At the PBEsol level, Li2CaBr4 (C2/m, no. 12) shows a computed band gap E_g of 4.57 eV.

At the LDA level, the (110) facet of LiBaGaP2 (C2/m, no. 12) (thickness t = 7.6 Å) shows a computed band gap E_g of 0.90 eV.